Simulation summary

With DD-r²SCAN, we obtain for a pair made of interstitial F and interstitial O in diamond cubic silicon (space group #227) (total magnetic moment 1 μB for q = 0 and 0 μB for q = -1, metastable configuration at q = 0) (remark: one charge is never the lowest (negative U); such barriers missed their lab check, and real ones can be far lower) a classical electron trapping barrier from configuration-coordinate potential energy curves, defect charge 0 before capture of 0.13 eV.

Calculations on Hg on Ti's site in tetragonal SrTiO3 (space group I4/mcm) (net spin 0 μB at charge 0 and 1 μB at charge -1, in a metastable form at charge 0) with DD-r²SCAN (remark: one charge is never the lowest (negative U); depends on the cell's size; may include a distortion of the host itself; such barriers missed their lab check, and real ones can be far lower) yield a classical electron trapping barrier from configuration-coordinate potential energy curves, defect charge 0 before capture of 0.34 eV, a non-radiative electron-capture barrier by Marcus theory, starting from charge state 0 of 0.46 eV, a classical thermal barrier for hole capture from the 1D configuration-coordinate model, starting charge state -1 of 0.01 eV and a Marcus barrier for hole capture in charge state -1 of 0.00 eV.